[DFT (PBEsol)] Li2SnTe3 (Imm2, no. 44) (remark: doubtful): ⟨ε∞⟩ = 8.400, mean long-wavelength refractive index = 2.898
[DFT (PBEsol)] chalcopyrite AgAlSe2 (remark: doubtful): ⟨ε∞⟩ = 7.365, mean long-wavelength refractive index = 2.714 [experiment: refractive index = 2.47 (chalcopyrite)]
[DFT (PBEsol)] ordered Mg0.5Cd0.5Se0.5Te0.5 (P3m1, no. 156) (remark: doubtful: the k-mesh, or the interpolation on it, may be too coarse): ⟨ε∞⟩ = 6.673
[DFT (PBEsol)] ordered Hg0.25Zn0.75S (P3m1, no. 156), biaxially strained by +1% in the (0001) plane (remark: doubtful): ⟨ε∞⟩ = 7.036, mean long-wavelength refractive index = 2.653
[DFT (PBEsol)] zinc-blende CdS (F-43m, no. 216) (remark: doubtful): ⟨ε∞⟩ = 6.479, mean long-wavelength refractive index = 2.546 [experiment: electronic permittivity = 5.27 (zincblende), refractive index = 2.5 (hawleyite, at 589 nm)]
[DFT (PBEsol)] LiLuNiGe (F-43m, no. 216) (remark: doubtful): ⟨ε∞⟩ = 22.01, mean long-wavelength refractive index = 4.691
[AK13] RbK4CuAs2 (R-3m, no. 166): ⟨ε∞⟩ = 4.475, mean long-wavelength refractive index = 2.115
[DFT (PBEsol)] RbAuTeSe2 (C2/c, no. 15) (remark: doubtful): ⟨ε∞⟩ = 10.87, mean long-wavelength refractive index = 3.297
[DFT (PBEsol)] InGaAlP3 (P3m1) (remark: doubtful): ⟨ε∞⟩ = 10.07, mean long-wavelength refractive index = 3.174
[EV93] SrTiPb2O6 (F-43m, no. 216): ⟨ε∞⟩ = 6.233, mean long-wavelength refractive index = 2.497, optical birefringence (extraordinary minus ordinary) = 0.000
[N12] AuRhS2 (P63/mmc, no. 194) (remark: doubtful): ⟨ε∞⟩ = 13.22, mean long-wavelength refractive index = 3.636
[DFT (PBEsol)] corundum-type In2O3 (R-3c) (remark: doubtful): ⟨ε∞⟩ = 5.104, mean long-wavelength refractive index = 2.259 [experiment: In2O3 (Ia-3): electronic permittivity = 3.95; In2O3 (cubic, Ia-3): refractive index = 2.093 (at 589 nm)]
[DFT (PBEsol)] rock-salt NaF: ⟨ε∞⟩ = 1.883, mean long-wavelength refractive index = 1.372, optical birefringence (extraordinary minus ordinary) = 0.000 [experiment: electronic permittivity = 1.7 (square of refractive index), refractive index = 1.327 (298 K)]
[DFT (PBEsol)] Al8P5Sb3 (Amm2) (remark: doubtful): ⟨ε∞⟩ = 9.920, mean long-wavelength refractive index = 3.150
[AK13] C6H6N2OSe2 (P21, no. 4): ⟨ε∞⟩ = 3.294, mean long-wavelength refractive index = 1.815
[DFT (PBEsol)] Cs2TiWN4 (I-4, no. 82): ⟨ε∞⟩ = 7.618, mean long-wavelength refractive index = 2.760